Computed values

freestanding HfO2 membrane with (100) faces and 6 cation layers, derived from the monoclinic P21/c polymorph, 27 Å² surface cell, 1 NH3 added to each of the top and bottom faces
functional: r2SCAN+rVV10
remark: not checked against measurements
surface stress along the cell's 5.18 Å edge (positive if tensile): 0.70 N/m
surface stress perpendicular to the cell's 5.18 Å edge (positive if tensile): -1.17 N/m
magnitude of the shear surface stress along the cell's 5.18 Å edge: 0.00 N/m

Pbcn ZrO2 (100) slab in vacuum (6 cation layers), Miller indices referred to a 5.0 × 5.6 × 5.2 Å cell, 2 H2O adsorbed per 29 Å² surface cell on each side
functional: r2SCAN+rVV10
remark: not checked against measurements; the Pbcn crystal isn't quite a minimum
surface stress along the cell's 5.18 Å edge (positive if tensile): 3.47 N/m
surface stress perpendicular to the cell's 5.18 Å edge (positive if tensile): 5.27 N/m
magnitude of the shear surface stress along the cell's 5.18 Å edge: 0.00 N/m